Computed values

| Formula | Symmetry | System | Theory | Remark | Result | lab value |
|---|---|---|---|---|---|---|
| Co3Ag3Sb2 | P4mm, #99 | Sn at the Sb position (Sn_Sb) (13-fold site), Sn doping level: 25% | PBEsol | - | lattice constant a 3.954 Å; lattice constant c 7.949 Å; mean distance from the doped site to its 13 nearest neighbours 2.890 Å; change in volume per atom -0.490 % | - |
| Sc4InN5 | C2/m | - | PBEsol | - | calculated smallest direct gap 1.298 eV | - |
| (100)-oriented β-Ga2O3 surface | - | 17.9 Å thick film | LDA | - | calculated smallest direct gap 2.121 eV | bulk Ga2O3 (β, C2/m): smallest direct gap = 4.9 eV (ARPES) |
| keatite (SiO2) | P4_32_12, #96 | (001) surface, 4.6 Å thick film | PBEsol | - | mean distance to the nearest neighbour 1.572 Å; distance between the film's outermost nuclei 4.170 Å; shortest distance between two atoms 1.529 Å | - |
| AgAlTe2 | R-3m, #166 | neutral vacant Te site (Va_Te), 28-atom cell, chemical potentials of the pure elements | PBEsol | - | formation energy 0.94 eV | - |
| (001)-oriented rutile RuO2 surface | - | 6.2 Å thick film | LDA | doubtful: it includes the strain energy of another functional's geometry | surface energy 2.23 J/m2 | - |
| HfZrN2 | R-3m, #166 | - | CHGNet 0.3.0 (machine-learned potential) | - | volume 12.0 Å³/atom | - |
| (11-20)-oriented PbSiC2 surface | P3m1, #156 | 5.1 Å thick film | rSCAN | - | electron affinity 4.38 eV | - |
| ZrSnS2Se2 | Pm, #6 | free-standing 2D crystal, layer count 1 | optB86b-vdW | doubtful | work function 6.15 eV | - |
| TiIrSi2 | Pmc2_1, #26 | - | r2SCAN | - | density of states within about 0.4 eV of the Fermi level 0.513 states/eV per atom | - |
| BaPbCaWO6 | I-4, #82 | - | vdW-DF2 | doubtful: the cell and its end members may not have kept one structure | energy of mixing from Ba2CaWO6 and Pb2CaWO6 in the I4/m structure 0.625 meV/atom | - |
| B20 RhSi | P2_13, #198 | Ga at the Si position (Ga_Si), substituted fraction x = 1/16 | PBE | - | lattice constant a 4.730 Å; mean distance from the doped site to its 7 nearest neighbours 2.590 Å; change in volume per atom 0.709 % | - |
| Al2AsSb | P3m1 | - | PBE | - | calculated band gap 0.33 eV | - |
| SnPtS2Se2 | P3m1 | As substituting for Se (site 1 of 4), 1 in 12 | PBE+D3(BJ) | - | substitution energy 0.66 eV | - |
| Pb2Sn4S3Se3 | Pm, #6 | neutral Sn-on-Pb antisite defect (Sn_Pb) (next to 4 S and 2 Se), 24-atom cell, chemical potentials of the pure elements | PBEsol | - | formation energy 0.16 eV | - |
| (100)-oriented C54-TiSi2 surface | - | 6.0 Å thick film | PBEsol | - | density of states within about 0.2 eV of the Fermi level 0.715 states/eV per atom | - |